At the GGA-PBEsol level, In2GaAl2N5 [R3m] (-1% uniaxial strain along [1-100]) (remark: without LO-TO splitting) shows a top zone-centre optical mode of 814 cm^-1.